Relaxed structures from a DFT study of an O vacancy near the interface of amorphous HfO2 on monolayer WS2

They can include metastable forms and reference structures, such as a clean host or a free molecule. Learned potentials proposed many of the starting structures, and made any amorphous part.

A periodic cell (H16Hf92O191S64W32, charge +2), relaxed in HSE06+D3(BJ):
395
Lattice="12.6809 10.9819 0 -12.6808 10.9819 0 0 0 19.6542" pbc="T T T"
S 1.213 1.343 1.546
S -3.528 4.078 1.542
S -0.361 4.079 1.54
S -5.125 6.839 1.519
S -1.945 6.826 1.512
S 1.225 6.832 1.527
S 7.548 6.846 1.548
S -9.875 9.594 1.527
S -6.718 9.592 1.546
S -3.537 9.601 1.541
S -0.352 9.593 1.511
S 2.814 9.592 1.538
S -8.306 12.331 1.542
S -5.131 12.332 1.53
S 1.219 12.325 1.541
S 4.38 12.324 1.547
S 7.55 12.324 1.545
S -6.719 15.074 1.541
S -0.362 15.067 1.538
S 2.795 15.062 1.548
S 5.966 15.064 1.53
S -1.955 17.809 1.536
S 1.22 17.812 1.522
S 4.372 17.826 1.538
S -0.37 20.569 1.517
S 2.794 4.082 1.558
S 4.372 6.849 1.567
S 5.964 9.585 1.57
S 9.113 9.6 1.597
S -1.944 12.337 1.56
S 10.726 12.33 1.572
S -3.528 15.069 1.555
W -0.363 0.419 3.097
W -1.946 3.187 3.107
W 1.214 3.168 3.109
W -6.71 5.923 3.071
W -3.542 5.924 3.067
W -0.362 5.92 3.076
W 2.797 5.918 3.098
W 5.968 5.921 3.097
W -8.298 8.67 3.086
W -5.134 8.663 3.073
W -1.936 8.661 3.053
W 1.221 8.664 3.071
W 4.38 8.674 3.111
W 7.533 8.659 3.115
W -9.885 11.413 3.096
W -6.716 11.416 3.09
W -3.549 11.423 3.087
W -0.36 11.403 3.09
W 2.795 11.415 3.101
W 5.963 11.416 3.107
W 9.126 11.427 3.114
W -8.296 14.155 3.098
W -5.131 14.159 3.083
W -1.942 14.169 3.104
W 1.215 14.152 3.102
W 4.386 14.157 3.092
W 7.551 14.162 3.083
W -3.545 16.907 3.091
W -0.361 16.902 3.08
W 2.802 16.901 3.083
W -1.941 19.64 3.077
W 1.22 19.644 3.066
S 1.208 1.33 4.649
S -3.547 4.108 4.636
S -0.362 4.112 4.647
S -5.125 6.838 4.619
S -1.96 6.838 4.606
S 1.217 6.839 4.634
S 4.384 6.833 4.649
S -9.885 9.572 4.634
S -6.709 9.579 4.641
S -3.533 9.557 4.59
S -0.36 9.559 4.608
S 2.786 9.579 4.647
S 9.146 9.558 4.62
S -8.298 12.324 4.648
S -5.136 12.333 4.64
S -1.961 12.323 4.639
S 1.205 12.317 4.645
S -6.708 15.072 4.64
S -3.546 15.078 4.642
S -0.358 15.092 4.645
S 2.811 15.078 4.644
S 5.972 15.086 4.629
S -1.954 17.814 4.626
S 1.227 17.821 4.628
S 4.393 17.817 4.628
S -0.352 20.539 4.616
S 2.808 4.09 4.654
S 7.552 6.828 4.65
S 5.961 9.588 4.672
S 4.379 12.334 4.652
S 7.539 12.347 4.656
S 10.723 12.328 4.652
H 9.028 10.075 6.724
H -3.673 10.161 6.684
H -1.4 7.458 6.939
H -1.357 18.451 6.942
H -3.694 3.393 7.138
H -3.695 14.425 7.143
O 2.496 13.029 7.219
O -0.781 10.702 7.269
O 11.894 10.68 7.28
O -10.204 13.062 7.251
O -0.619 13.595 7.336
O -0.655 2.582 7.363
H 6.276 5.454 7.428
O -0.54 7.547 7.358
O 9.148 10.748 7.398
O -3.527 10.823 7.365
O -0.502 18.541 7.371
O 6.735 6.299 7.55
Hf -1.95 12.215 7.544
H 6.318 16.431 7.475
O 1.585 4.785 7.634
O -5.965 6.325 7.593
Hf 10.698 12.178 7.553
O 1.626 15.785 7.622
O 3.628 6.623 7.675
O 3.647 17.65 7.684
O -8.369 9.85 7.849
O 4.318 9.81 7.837
O -7.357 14.902 7.824
O 5.346 14.886 7.824
O 8.927 13.792 7.909
O -3.747 13.861 7.928
O -10.767 9.824 7.99
O 1.911 9.808 7.961
Hf 1.011 2.884 8.35
Hf 3.581 4.736 8.314
O -1.676 5.043 8.335
Hf 3.112 11.526 8.318
Hf -9.586 11.555 8.342
O -7.506 12.131 8.287
O 5.193 12.079 8.269
Hf 1.059 13.872 8.316
Hf 3.621 15.753 8.303
Hf -0.026 9.319 8.392
O -1.637 16.041 8.351
Hf -0.017 20.309 8.427
O -5.121 9.033 8.494
Hf 0.103 5.859 8.571
Hf 3.247 8.249 8.627
O 7.584 8.956 8.563
Hf 0.141 16.853 8.573
Hf -9.419 8.277 8.659
Hf -6.089 13.627 8.679
Hf 6.599 13.583 8.668
Hf 5.993 10.206 8.862
Hf -6.699 10.271 8.864
O 1.287 7.556 9.067
O 1.307 18.549 9.101
O 1.055 1.153 9.331
Hf 7.214 7.001 9.272
Hf -5.469 7.107 9.274
O 7.509 11.644 9.292
O -5.18 11.709 9.272
O 1.055 12.145 9.297
O -3.577 6.459 9.446
O -1.973 8.872 9.411
Hf -3.569 10.097 9.41
O -2.218 11.743 9.447
O -3.54 17.457 9.447
Hf 9.119 10.043 9.453
O 10.458 11.705 9.457
O -1.946 19.83 9.453
O 2.957 3.225 9.629
Hf -3.055 4.436 9.603
O -7.375 8.135 9.606
O 5.308 8.075 9.571
O 2.991 14.218 9.586
Hf -3.049 15.432 9.59
O 7.508 15.362 9.579
O -5.189 15.454 9.589
O 0.546 4.288 9.89
O 0.597 15.276 9.885
O 3.739 5.539 10.209
O 3.735 16.542 10.202
O 0.437 9.743 10.349
O -9.506 11.187 10.349
O 3.158 11.182 10.327
O 0.461 20.726 10.388
O -0.464 6.576 10.471
O 5.971 13.522 10.541
O -0.443 17.559 10.486
O -1.574 3.22 10.595
O -6.702 13.58 10.552
O -1.56 14.209 10.561
O 3.064 8.318 10.746
O -6.878 10.613 10.806
O 5.778 10.559 10.791
O 3.074 19.298 10.794
Hf -2.452 7.379 10.933
O -4.222 8.575 10.857
O 8.509 8.528 10.955
O 8.554 13.62 11.048
O -4.119 13.688 11.048
Hf -2.423 18.347 10.978
O -6.169 6.231 11.085
O 6.503 6.246 11.133
Hf 0.891 7.991 11.176
Hf -11.488 11.538 11.214
Hf 1.168 11.533 11.174
Hf 0.909 18.978 11.211
Hf -8.033 6.999 11.309
Hf 4.631 7.014 11.28
O -3.795 10.967 11.324
Hf -2.368 12.599 11.322
Hf 10.311 12.572 11.321
O -2.405 5.372 11.374
O 8.905 10.921 11.367
Hf 7.117 12.034 11.431
Hf -5.558 12.088 11.44
O -2.407 16.341 11.385
Hf 3.002 3.999 11.496
Hf 3.004 14.973 11.46
Hf -0.467 4.693 11.639
Hf 6.884 15.14 11.56
Hf -5.791 15.185 11.593
Hf -0.453 15.682 11.601
Hf -8.62 10.207 11.869
Hf 4.027 10.218 11.867
O 1.536 5.39 11.992
O 1.552 16.379 12.006
O 1.837 2.31 12.147
O -1.024 8.295 12.138
O 1.843 13.284 12.098
O -0.625 0.803 12.214
O -0.637 11.787 12.204
O -1.009 19.285 12.164
O -7.74 15.214 12.349
O 4.932 15.212 12.312
O -7.441 8.619 12.525
O 5.174 8.609 12.536
O -10.588 10.244 12.518
O 2.055 10.251 12.487
Hf -4.406 9.329 12.766
Hf 8.315 9.311 12.834
O -3.38 7.429 12.984
O 1.563 7.886 13.03
O 4.534 11.659 13.043
O -4.449 4.674 13.052
O 3.797 6.498 13.125
O -8.141 11.61 13.101
O -5.795 13.446 13.075
O 6.891 13.408 13.071
O -4.453 15.718 13.127
O 3.806 17.511 13.144
O 1.546 18.87 13.096
O -5.529 10.911 13.198
O 7.127 10.859 13.186
O -3.322 18.383 13.152
O -2.877 12.727 13.311
O 9.832 12.708 13.304
O -0.351 14.517 13.315
O -0.331 3.612 13.399
O -2.715 9.869 13.531
O -0.493 17.092 13.601
O 2.818 4.046 13.735
O -0.452 6.19 13.674
O 9.976 9.829 13.669
O 2.831 15.009 13.706
Hf 1.802 6.084 13.992
Hf -1.614 7.987 14.048
Hf 1.837 17.059 13.982
Hf -1.497 11.386 14.13
Hf 11.213 11.399 14.136
Hf 1.387 13.563 14.12
Hf -1.502 18.977 14.112
Hf 1.363 2.625 14.17
O -6.6 5.971 14.19
O 6.106 5.992 14.264
Hf 4.965 7.713 14.342
Hf -4.149 14.032 14.31
Hf 8.571 14.004 14.306
Hf -4.572 6.297 14.39
Hf -7.599 7.746 14.361
O -5.443 8.337 14.401
O 7.192 8.348 14.444
Hf 1.602 9.461 14.379
Hf 5.909 11.933 14.414
Hf 4.683 15.487 14.439
Hf 1.656 20.476 14.408
Hf 4.68 4.507 14.46
Hf -6.763 11.911 14.461
Hf -4.56 17.325 14.508
O -0.343 20.675 14.483
O -0.428 9.629 14.555
O -10.896 11.54 14.715
O 1.709 11.541 14.68
O -9.119 8.998 14.921
O 3.549 9.115 14.86
Hf -1.064 15.624 14.999
O -2.63 6.239 15.13
Hf -1.074 4.836 15.187
O -7.867 13.529 15.164
O 4.819 13.525 15.161
O 0.968 15.569 15.277
O -0.202 1.738 15.373
O 0.979 4.59 15.362
O 1.342 7.562 15.382
O -0.212 12.829 15.353
O -2.477 14.251 15.447
O -2.372 17.229 15.364
O 1.029 18.439 15.437
O -2.434 3.317 15.457
O -4.795 4.55 15.524
O 3.498 5.933 15.46
O 3.493 16.889 15.474
O 7.546 12.769 15.573
O -5.165 12.853 15.588
O -4.719 15.62 15.626
O -6.951 10.331 15.683
O 5.677 10.375 15.664
O -2.448 11.581 15.825
O 10.156 11.616 15.79
O -2.772 8.768 15.897
O 2.285 13.593 16.105
O -2.309 19.684 16.076
O 2.278 2.606 16.153
O -7.301 7.831 16.374
O 5.199 7.827 16.392
O -0.684 6.548 16.488
O -4.746 6.94 16.483
Hf 6.921 8.972 16.541
O 7.945 7.103 16.6
Hf -5.488 8.911 16.589
O 1.621 9.714 16.645
O -7.362 15.55 16.61
O 5.367 15.554 16.583
O -10.921 9.677 16.678
Hf -11.35 11.713 16.747
Hf 1.26 11.751 16.72
Hf 3.824 9.541 16.868
Hf -8.634 9.57 16.87
Hf -1.426 2.146 17.022
O -0.807 15.262 17.045
Hf -2.497 7.162 17.124
Hf -1.45 13.161 17.05
Hf 4.252 13.405 17.11
Hf -8.419 13.48 17.123
O -0.822 4.103 17.177
O -4.561 10.603 17.181
Hf 1.285 15.005 17.25
Hf 1.249 4.002 17.327
Hf -5.39 5.082 17.345
Hf 0.827 7.755 17.256
Hf 10.22 10.331 17.333
O 8.08 10.417 17.309
O -9.294 11.546 17.322
O 3.305 11.545 17.334
Hf -2.448 18.037 17.302
Hf 1.204 18.736 17.34
Hf -2.407 10.244 17.353
O 12.095 11.02 17.427
O -0.607 11.204 17.444
Hf -5.485 16.12 17.405
Hf 3.803 6.039 17.46
Hf 7.743 12.537 17.536
Hf 3.968 16.929 17.454
Hf -4.934 12.601 17.553
O 1.653 5.946 17.847
O 3.023 7.953 17.825
O 1.852 16.888 17.783
O 3.269 18.911 17.843
O -1.075 8.534 17.917
O -0.619 18.286 17.912
O 0.54 2.204 18.009
O 3.273 4.043 18.05
O 5.809 12.524 17.953
O -6.874 12.586 17.957
O 0.518 13.31 17.994
O 3.333 14.951 18.035
O 5.56 9.531 18.144
O 7.835 14.397 18.148
O -3.452 5.665 18.24
O -3.733 8.556 18.249
O -6.901 9.451 18.155
O 9.76 12.308 18.171
O -2.925 12.387 18.19
O -4.923 14.487 18.212
O -3.604 16.722 18.407
O 9.748 8.648 18.549
H 5.734 10.42 18.484
O -6.891 6.073 18.556
O 5.645 6.139 18.552
H -6.698 10.292 18.579
H -3.048 4.929 18.704
H -3.309 15.998 18.968
H -6.726 6.827 19.127
H 5.785 6.837 19.195
H -3.888 8.499 19.194
H 9.229 8.659 19.357

A periodic cell (H16Hf92O191S64W32, charge +1, net moment 1 μB), relaxed in HSE06+D3(BJ):
395
Lattice="12.6809 10.9819 0 -12.6808 10.9819 0 0 0 19.6542" pbc="T T T"
S 1.304 1.366 1.537
S -3.443 4.101 1.53
S -0.271 4.102 1.532
S -1.86 6.846 1.505
S -5.048 6.856 1.514
S 1.311 6.855 1.525
S 7.633 6.86 1.516
S -9.784 9.615 1.527
S -6.635 9.61 1.543
S -3.452 9.617 1.534
S -0.263 9.612 1.506
S 2.897 9.616 1.535
S 9.228 9.622 1.537
S -5.05 12.348 1.518
S 1.308 12.346 1.542
S 7.631 12.349 1.523
S -8.222 12.352 1.537
S -1.857 12.355 1.548
S 4.46 12.351 1.544
S 10.822 12.356 1.549
S -6.635 15.091 1.526
S -3.442 15.083 1.529
S -0.271 15.084 1.531
S 6.045 15.09 1.529
S -1.861 17.828 1.504
S 1.311 17.834 1.521
S -0.267 20.596 1.503
S 2.881 4.106 1.554
S 4.454 6.872 1.553
S 6.047 9.612 1.55
S 2.882 15.087 1.553
S 4.454 17.851 1.551
W -1.849 8.681 3.046
W -1.849 19.664 3.046
W -0.276 0.441 3.083
W -1.86 3.207 3.092
W 1.301 3.19 3.102
W -6.626 5.944 3.076
W -3.458 5.944 3.058
W -0.276 5.941 3.07
W 2.885 5.941 3.093
W 6.055 5.944 3.076
W -8.212 8.694 3.092
W -5.049 8.682 3.068
W 1.308 8.686 3.07
W 4.47 8.695 3.099
W 7.633 8.684 3.073
W -9.8 11.436 3.093
W -6.631 11.437 3.084
W -3.464 11.442 3.073
W -0.275 11.423 3.085
W 2.882 11.436 3.101
W 6.051 11.438 3.092
W 9.218 11.444 3.078
W -8.209 14.178 3.091
W -5.043 14.181 3.066
W -1.86 14.188 3.091
W 1.301 14.173 3.102
W 4.472 14.179 3.095
W 7.638 14.182 3.07
W -3.458 16.926 3.058
W -0.276 16.922 3.069
W 2.885 16.923 3.091
W 1.308 19.667 3.063
S 1.288 1.352 4.64
S -3.46 4.125 4.624
S -0.28 4.13 4.638
S 2.895 4.113 4.649
S -5.036 6.859 4.617
S -1.876 6.857 4.598
S 1.302 6.86 4.631
S 4.479 6.856 4.638
S 7.646 6.857 4.618
S -9.803 9.598 4.635
S -6.618 9.604 4.64
S -3.445 9.579 4.579
S -0.275 9.581 4.607
S 2.879 9.597 4.643
S 6.065 9.603 4.646
S 9.238 9.58 4.584
S -8.211 12.349 4.643
S -1.882 12.343 4.628
S 1.287 12.336 4.644
S 10.801 12.344 4.631
S -5.047 12.358 4.627
S 7.635 12.36 4.633
S -6.616 15.1 4.626
S -3.461 15.106 4.622
S -0.28 15.112 4.638
S 6.065 15.102 4.629
S -1.876 17.838 4.596
S 1.302 17.844 4.627
S 4.477 17.84 4.636
S -0.272 20.561 4.602
S 4.471 12.351 4.65
S 2.893 15.097 4.65
H -3.679 10.114 6.682
H 9.013 10.111 6.701
H -1.394 7.486 6.955
H -1.411 18.411 6.953
H -3.684 3.396 7.147
O -10.204 13.024 7.23
H -3.692 14.4 7.16
O -0.635 2.569 7.346
O -0.79 10.659 7.311
O 11.868 10.662 7.267
O 2.462 13.009 7.265
O -0.539 7.547 7.39
O -3.546 10.783 7.356
O 9.129 10.781 7.378
O -0.645 13.56 7.361
O -0.551 18.501 7.372
H 6.287 5.445 7.46
H 6.272 16.408 7.451
O 1.589 4.776 7.62
O -5.979 6.288 7.56
O 6.707 6.31 7.581
Hf -1.971 12.172 7.55
Hf 10.703 12.182 7.559
O 1.578 15.743 7.65
O 3.622 6.649 7.661
O 3.608 17.599 7.677
O -8.397 9.808 7.829
O -7.365 14.888 7.814
O 5.302 14.866 7.831
O 4.285 9.807 7.876
O -3.76 13.817 7.929
O 8.937 13.794 7.916
O -10.798 9.789 7.968
O 1.893 9.785 8.022
Hf 1.035 2.869 8.332
Hf 3.587 4.761 8.294
O -1.683 4.995 8.335
Hf -9.605 11.513 8.326
O -7.529 12.09 8.267
O 5.145 12.08 8.31
Hf 3.573 15.713 8.321
Hf 3.075 11.513 8.373
Hf 1.016 13.84 8.367
O -1.689 16.003 8.359
Hf -0.053 20.28 8.408
O -5.14 8.99 8.479
O 7.539 8.985 8.528
Hf -0.035 9.301 8.472
Hf 0.084 5.829 8.557
Hf -9.455 8.241 8.638
Hf 0.089 16.815 8.593
Hf 3.236 8.234 8.683
Hf -6.114 13.593 8.678
Hf 6.565 13.577 8.688
Hf -6.723 10.229 8.842
Hf 5.953 10.217 8.901
O 1.283 7.509 9.097
O 1.264 18.522 9.082
O 1.057 1.141 9.31
Hf -5.496 7.059 9.253
Hf 7.188 7.051 9.289
O -5.208 11.671 9.26
O 7.477 11.657 9.288
O 1.03 12.1 9.341
O -3.594 6.421 9.423
O -1.991 8.859 9.442
Hf -3.606 10.066 9.41
Hf 9.088 10.058 9.43
O -2.256 11.713 9.446
O -1.988 19.823 9.43
O 10.449 11.702 9.458
O -3.589 17.423 9.458
O 2.967 3.24 9.596
Hf -3.082 4.396 9.602
O -7.399 8.086 9.568
O 5.279 8.092 9.617
O 2.946 14.181 9.627
O -5.212 15.384 9.593
Hf -3.083 15.402 9.62
O 7.479 15.351 9.577
O 0.571 4.266 9.902
O 0.532 15.247 9.911
O 3.693 5.581 10.186
O 3.693 16.514 10.213
O -9.52 11.172 10.334
O -0.525 6.525 10.43
O 0.479 9.673 10.444
O 3.139 11.155 10.393
O 0.423 20.724 10.362
O -6.748 13.535 10.546
O -0.479 17.529 10.492
O -1.578 3.187 10.584
O 5.947 13.525 10.559
O -1.598 14.187 10.625
O 3.04 8.306 10.822
O -4.261 8.534 10.847
O -6.902 10.556 10.78
O 5.756 10.586 10.832
O 3.049 19.285 10.758
Hf -2.495 7.343 10.927
O 8.448 8.543 10.89
Hf -2.472 18.34 10.964
O -6.2 6.214 11.075
O 6.486 6.228 11.118
O -4.16 13.63 11.052
O 8.55 13.628 11.056
Hf 0.871 7.865 11.208
Hf -11.508 11.533 11.2
Hf 1.17 11.511 11.229
Hf 0.86 18.971 11.185
Hf -8.064 6.995 11.29
Hf 4.615 6.987 11.335
O -3.844 10.924 11.32
O 8.873 10.928 11.343
Hf 10.3 12.549 11.343
Hf -2.422 12.558 11.328
O -2.439 5.331 11.38
Hf -5.616 12.051 11.445
O -2.428 16.336 11.394
Hf 2.934 4.026 11.455
Hf 7.101 12.05 11.459
Hf 2.974 14.961 11.494
Hf -0.501 4.663 11.623
Hf -5.837 15.147 11.585
Hf 6.858 15.142 11.577
Hf -0.495 15.663 11.659
Hf -8.644 10.204 11.87
Hf 4.023 10.205 11.937
O 1.493 5.49 11.964
O 1.507 16.335 12.025
O 1.793 2.331 12.107
O -1.058 8.194 12.132
O -0.677 11.712 12.137
O -1.047 19.259 12.15
O -0.633 0.783 12.22
O 1.749 13.312 12.152
O 4.876 4.266 12.304
O 4.911 15.209 12.329
O -7.455 8.604 12.501
O 5.217 8.611 12.531
O -10.608 10.254 12.495
O 2.089 10.39 12.678
Hf -4.444 9.293 12.755
Hf 8.279 9.3 12.8
O -3.447 7.383 12.984
O -8.097 11.642 13.028
O -3.391 18.385 13.029
O 1.521 18.877 13.033
O -4.482 4.681 13.066
O 1.519 7.928 13.073
O 4.547 11.636 13.119
O -5.802 13.426 13.072
O 6.876 13.412 13.082
O -4.475 15.665 13.064
O 3.766 17.533 13.124
O 3.76 6.561 13.181
O -5.544 10.878 13.198
O 7.138 10.871 13.207
O -2.831 12.662 13.326
O 9.823 12.689 13.327
O -0.361 3.609 13.38
O -2.725 9.812 13.493
O -0.428 14.533 13.451
O 9.97 9.838 13.557
O 2.771 4.066 13.686
O -0.462 6.164 13.716
O 2.828 14.999 13.727
O -0.489 17.126 13.659
Hf 1.786 6.082 14.011
Hf -1.668 7.871 14.048
Hf -1.416 11.218 14.03
Hf 1.831 17.092 13.991
Hf -1.607 18.935 14.085
Hf 1.332 2.619 14.155
O -6.643 5.968 14.198
O 6.031 5.977 14.224
Hf 11.199 11.355 14.159
Hf 1.284 13.707 14.168
Hf -7.657 7.746 14.346
Hf -4.09 14 14.293
Hf 8.558 14.012 14.311
Hf -4.626 6.291 14.417
Hf 5.023 7.766 14.37
O -5.496 8.327 14.406
O 7.192 8.325 14.428
Hf 1.553 9.438 14.437
Hf -4.611 17.275 14.424
Hf 1.625 20.452 14.392
Hf 4.64 4.499 14.454
Hf -6.763 11.909 14.456
Hf 5.94 11.885 14.483
Hf 4.682 15.451 14.468
O -0.468 9.436 14.556
O -0.408 20.58 14.56
O -10.96 11.542 14.678
O 0.848 11.677 14.747
O -9.099 9.122 14.841
O 3.544 9.151 14.858
O -7.883 13.514 15.143
Hf -1.098 4.787 15.221
O -2.669 6.186 15.151
O 4.815 13.491 15.18
Hf -1.093 15.801 15.218
O -2.669 17.168 15.172
O 0.984 15.591 15.323
O -0.221 1.784 15.366
O 0.956 4.574 15.353
O 1.385 7.537 15.418
O 1.386 18.539 15.38
O -2.477 3.288 15.49
O -4.854 4.548 15.539
O 3.445 5.84 15.502
O -5.122 12.801 15.546
O -2.421 14.24 15.515
O -4.812 15.522 15.535
O 3.496 16.862 15.464
O 7.551 12.791 15.578
O -6.961 10.342 15.685
O 5.719 10.303 15.696
O 10.211 11.534 15.836
O -2.182 11.616 15.776
O -2.75 8.724 15.864
O 9.965 8.718 15.907
O 2.286 2.613 16.122
O 2.246 13.515 16.085
O -7.411 7.835 16.369
O 5.231 7.818 16.397
O -0.669 17.564 16.421
O -0.696 6.535 16.502
O 7.855 6.949 16.508
O -4.809 6.957 16.498
Hf -5.569 8.931 16.572
Hf 7.082 8.911 16.62
O -11.004 9.69 16.648
O 1.643 9.728 16.62
O -7.37 15.509 16.61
O 5.313 15.51 16.618
Hf -11.369 11.721 16.728
Hf 1.279 11.76 16.848
Hf -8.748 9.536 16.852
Hf 3.908 9.522 16.871
O -4.511 10.57 17.012
Hf -1.43 2.092 17.064
Hf -2.513 7.158 17.128
Hf -1.452 13.154 17.142
Hf 4.273 13.447 17.126
Hf -8.432 13.467 17.107
Hf -2.481 18.117 17.145
O -0.825 4.079 17.19
O 8.094 10.533 17.181
O -0.82 15.128 17.22
Hf 1.251 3.994 17.32
Hf 0.838 7.731 17.272
Hf -2.368 10.224 17.304
O -9.316 11.536 17.308
O 3.352 11.531 17.323
Hf 1.251 14.987 17.297
Hf -5.452 16.061 17.344
Hf 0.862 18.737 17.253
Hf -5.454 5.09 17.359
Hf 10.286 10.196 17.373
O 12.097 11.122 17.428
Hf 3.832 17.001 17.447
Hf 3.822 6.01 17.469
O -0.564 11.21 17.502
Hf -4.936 12.548 17.514
Hf 7.777 12.551 17.544
O 3.047 7.944 17.816
O 1.666 16.924 17.837
O 3.095 18.918 17.808
O 1.651 5.937 17.878
O -1.066 8.543 17.906
O -6.867 12.571 17.935
O 0.585 2.22 18.03
O 5.824 12.576 17.956
O 3.26 14.99 18.017
O -1.037 19.453 17.959
O 3.273 4.02 18.061
O -6.976 9.482 18.141
O 0.594 13.265 18.12
O -4.801 14.42 18.133
O -3.705 8.595 18.247
O 5.656 9.46 18.168
O -2.934 12.229 18.181
O 9.767 12.26 18.216
O 7.851 14.437 18.163
O -3.499 5.7 18.256
O 9.004 8.535 18.286
O -3.504 16.669 18.262
O -6.999 6.099 18.534
O 5.687 6.079 18.538
H -6.822 10.352 18.527
H 5.844 10.325 18.551
H -3.116 4.931 18.684
H -3.137 15.9 18.702
H 5.856 6.813 19.132
H -6.835 6.864 19.091
H 8.9 8.411 19.23
H -3.812 8.511 19.197
